{"formula": "InP", "sg": "F-43m", "case": "C on In's site at the In core of the 30° Shockley partial, Burgers vector 1/6⟨112⟩, line along ⟨110⟩, glide plane (111), core structure: glide set, with its core atoms paired along the line, one defect per 16.7 Å of line", "xc": "DFT-r2SCAN", "remark": "not checked against measurements", "ε(+1/0) − E_VBM in the bulk [eV]": 0.73}
{"formula": "Si", "sg": "Fd-3m, No. 227", "case": "substitutional Rh on the Si site at the 90° Shockley partial dislocation, Burgers vector 1/6⟨112⟩, line along ⟨110⟩, glide plane (111), core structure: glide set, with the single-period reconstruction, one defect per 15.4 Å of line", "xc": "DFT-r2SCAN", "remark": "not checked against measurements", "core-site defect level (0/-1) above bulk Ev [eV]": 0.19, "ε(+1/0) − E_VBM in the bulk [eV]": 0.43, "ε(0/-1) − E_VBM in the bulk [eV]": 0.72}
{"formula": "C1 Si1", "sg": "F-43m, No. 216", "case": "Cu_Si at the C core of the 90° Shockley partial dislocation, Burgers vector 1/6⟨112⟩, line along ⟨110⟩, glide plane (111), core structure: glide set, with the double-period reconstruction, one defect per 12.3 Å of line", "xc": "HSE06 on r2SCAN geometries", "remark": "not checked against measurements", "ε(-1/-2) − E_VBM in the bulk [eV]": 1.93}
{"formula": "AlAs", "sg": "F-43m", "case": "Si on Al's site at the As core of the 90° Shockley partial, Burgers vector 1/6⟨112⟩, line along ⟨110⟩, glide plane (111), core structure: glide set, with the double-period reconstruction, one defect per 16.1 Å of line", "xc": "HSE06 on r2SCAN geometries", "remark": "not checked against measurements; includes the potential of a charged line, which depends on the cell", "core-site defect level (+1/-3) above bulk Ev [eV]": 1.07}